Simulation summary

r2SCAN+rVV10 gives the band of the symmetric stretch of H bonded to B and Ge (one mode per cell) at the reacting site after the step B2H6(g) → BH3* + BH3(g) (at two bonded surface atoms (bare Ge and bare Ge)) on H/Ge(110) (H-capped everywhere but the reacting site) (cell area 1.4 nm²) (remark: not checked against measurements; the product may have lower forms) an infrared band strength per cell for out-of-plane polarisation of 2.5 km/mol. harmonic transition-state theory on RPBE//rev-vdW-DF2 gives the reaction SiBr3I* → SiBr2I* + Br* on Si-terminated HfSi(210) (axes b < c < a) (remark: a lower path, on which other bonds change too, may exist; the barrier may be too low, as DFT didn't follow the whole path; it probably has a faster way to split) a log10 of the reverse rate constant in s⁻¹ at 300 °C, per site at unit coverages of 1.5 and a log10 of the reaction probability per gas-surface collision at 300 °C of 0.0. PBEsol ΔSCF on r2SCAN+rVV10 geometries gives a C atom (in C6H16NSi; bonded to 3 H and C; C-C 1.53 Å) of reacted SiH3(NiPr2) (split into C6H16NSi (on Ga and N) and H (on Ga)) on bare GaN(10-10) (coverage 1.01 per nm²) (remark: its lab check passed, but had no case like this; other products may be lower) a BE(C 1s) relative to E$_{vac}$ of the surface prior to adsorption (single-line experimental calibration) of 289.76 eV. harmonic transition-state theory on rev-vdW-DF2 gives HCOOH* dissociation to HCOO* + H* on CO/Mo(110) with 7.1 CO species/nm² (surface cell area 1.12 nm²) (remark: this method missed its lab check on clean surfaces' barriers; the layer rearranges into a higher form than its reference, and a lower one may exist; any barrier to entering the layer is left out) a log10 γ (reaction probability per gas-phase collision with the surface, no blocking by the layer, 300 °C) of 0.0. DFT-r2SCAN predicts that a periodically ordered alloy containing 1 Si_Ti per 8 Ti lattice sites in TiN [No. 225] (neutral Ti7SiN8 cell of symmetry Fm-3m, in tension along [100], other stresses relaxed) (remark: not checked against measurements; earlier instabilities weren't tested; the pure host has one before its peak; the crystal gives way abruptly) has a theoretical tensile strength, taken at the first true-stress peak of 33.6 GPa and an engineering tensile strain at peak stress of 13.8 %. PBEsol + Landauer transport predicts that W substituting for Si at the Σ5 (310)[001] symmetric tilt grain boundary in fluorite CoSi2 (1.12 solute atoms per nm²) (remark: the same calculation in r2SCAN missed its lab check on pure metals' clean boundaries; a lower structure may exist; may not be converged) has a change in specific resistance relative to the clean grain boundary of 0.11 fΩ m², an area-specific resistance of 2.34 fΩ m², a mean reflection coefficient for electrons of 65.4 % and a Landauer conductance divided by cross-sectional area of 0.2795 ×10¹⁵ S/m². ωB97M-V/C-PCM//B3LYP-D4 gives the reaction in which Br2 in water oxidizes the aluminum–antimony bond of the AlSb model cluster AlCl2(H2O)-SbH2 (one-step oxidation, [etchant] = 1 M, 3 extra explicit H2O) (remark: this method missed its lab check; the change with temperature is unreliable; rough, as its top isn't a saddle; the metal has fewer neighbors than in many solids, so may react far more easily than its film; the metal may hold too few waters; ωB97M-V's barriers on metals are below measured ones) a log10 of the pseudo-first-order Eyring rate constant per bond in s⁻¹ at 80 °C and 1 mol/L etchant of 11.9. RPBE//rev-vdW-DF2 gives the HCl* → Cl* + H* step on Si-terminated NbSi$_{2}$(10$\bar{1}$2) carrying a preadsorbed chlorine density of 9.1 per nm² (surface cell area 1.53 nm²) (remark: the surface itself rearranges; the layer rearranges into a higher form than its reference, and a lower one may exist; the layer rearranges into a lower form than its reference; the layer has a lower arrangement that the search missed; counts from the reactant's rearranged layer; the search may have missed a lower arrangement of the layer; may include a further rebuilding of the surface) a reverse reaction barrier with respect to separately adsorbed products of 2.36 eV. HSE06 on r2SCAN geometries predicts that an H atom (neighbours In at 1.78 Å (which has 4 O); nearest O at 2.45 and 2.47 Å) at an O vacancy with one H 2.7 Å away (charge 0; as H on metal; the missing O was bonded to 2 In and 2 Zn; the metals nearest to the vacant site are In at 2.0 Å, Zn at 2.0 Å, In at 2.2 Å, Zn at 2.7 Å and Ga at 3.6 Å) in amorphous oxide with a metal composition of In:Ga:Zn = 5:1:6 (remark: not checked against measurements; a learned potential made the glass; this form is never the stable one in HSE06) has a ¹H a$_{iso}$ of 60.1 MHz, a smallest-magnitude principal value of the ¹H hyperfine tensor of 58.8 MHz, a principal ¹H hyperfine coupling constant of intermediate magnitude of 59.1 MHz and a ¹H hyperfine interaction along the principal axis of strongest coupling of 62.5 MHz. DFT-r2SCAN gives a Mn$_{In}$ center in InP (M$_{tot}$ = 4 μ_B at q = 0, M$_{tot}$ = 5 μ_B at q = -1) (remark: depends on the cell's size; from an extrapolated curve; such barriers missed their lab check, and real ones can be far lower) an electron capture barrier E$_{b}$ (classical, CCD, initial charge state q = 0) of 0.96 eV and a classical hole capture barrier at charge -1 from the configuration coordinate diagram of 0.08 eV. DD-PBE0 on HSE06 geometries gives the (F$_{O}$ + N$_{O}$) complex in theta-Al$_{2}$O$_{3}$ (charge +1, spin 1/2, on the O site with 3 Al at a mean 1.83 Å and the O site with 3 Al at a mean 1.79 Å, about C1 symmetry, nucleus: Al with 4 O at 1.86 to 1.99 Å and 1 N at 1.88 Å, 1.88 Å from the atom with the most spin) (remark: the sign means little, as η is near 1) an e²qQ/h of ²⁷Al of -12.0 MHz. transition-state theory on PBEsol with r2SCAN+rVV10's prefactor gives a single Ti adatom on Cu(110) under 3% of biaxial tension (remark: not checked against measurements; the adatom is metastable, as it's lower once it enters or rearranges the surface; the prefactor is assumed, and may be tenfold off; only a scale, as the barrier is under 3 kT) a single-path rate of place exchange between adatom and surface atom at 25 °C of 2.2e+11 s⁻¹, a single-path rate of place exchange between adatom and surface atom at 100 °C of 3.6e+11 s⁻¹, a single-path rate of place exchange between adatom and surface atom at 250 °C of 6.3e+11 s⁻¹ and a single-path rate of place exchange between adatom and surface atom at 400 °C of 8.5e+11 s⁻¹. DFT-HSE06 predicts that Cu on Hf's site in HfSiO4 [I41/amd] (charge +1, spin 2, about C1 symmetry, nucleus: Si with 4 O at 1.60 to 1.71 Å, 4.11 Å from the atom with the most spin) (remark: a lower, rearranged state exists; the isotropic part lacks core polarization) has an isotropic hyperfine constant a(²⁹Si) of 7.36 MHz and a ²⁹Si dipolar hyperfine coupling T (A∥ = a$_{iso}$ + 2T) of -0.36 MHz. HSE06 on r2SCAN geometries predicts that a Ga atom (bonded to 4 O; 2.94 Å from the defect) at interstitial H (charge -1; as H on metal; nearest metals Zn at 1.6 Å, In at 2.4 Å, Ga at 2.9 Å, In at 3.0 Å and In at 3.0 Å) in amorphous oxide with a metal composition of In:Ga:Zn = 4:1:1 (remark: such values missed their lab check; a learned potential made the glass; usually not the lowest form at this charge) has a C_Q(⁷¹Ga) of 33.5 MHz. DFT-r2SCAN predicts that polar orthorhombic (Pca21) HfO2 with Y on 12.5% of the cation sites and W on 6.25% of the cation sites (stress-free, one quasi-random Hf26Y4W2O64 cell, uniform polarization reversal through the tetragonal structure) (remark: the same calculation in r2SCAN+rVV10 missed its lab check; probably an upper bound; real films switch at far lower fields) has an intrinsic E$_{c}$ from the steepest slope of the path (forward) of 12.6 MV/cm and a theoretical intrinsic coercivity from the steepest slope of the polarization-reversal path, backward of 10.9 MV/cm. HSE06-D3(BJ)//r2SCAN+rVV10 gives the etch step F(g) → F (on the site's own Si), with none of the surface's bonds parted (the first reaction of F• near the Si-Si back bond of (*Si)3SiBr) on Si(111) with one Br bonded to every outermost Si atom (1.15 nm² surface cell) (remark: this method missed its lab check on barriers; a barrierless path may exist; another bond may react more easily; its electronic state is in doubt; semilocal DFT tends to lower or remove radicals' barriers; the etchant has already bound at the start; the saddle may be that of another motion) a forward activation energy, relative to the initial state (IS) of 0.24 eV and a relative energy of the transition state, with the separated reactants as zero of -1.75 eV.